First-principles data

Q: What does r2SCAN give for W-doped Zn2SnO4 (P4122) with 3.12% of the Zn sites substituted (7.7×10²⁰ cm⁻³) (periodic array of neutral dopants, site beside 6 O, at the undoped r2SCAN lattice, a competing form, site symmetry 1) (remark: not checked against measurements)?
A: The ΔE relative to the preferred form with site symmetry 2 is 0.83 eV, the mean radius R1 of the first coordination shell of W is 2.112 Å, the shortest W nearest-neighbor distance is 1.828 Å, the maximum nearest-neighbour distance of W is 2.334 Å and the shift of W away from its nominal lattice site is 0.31 Å.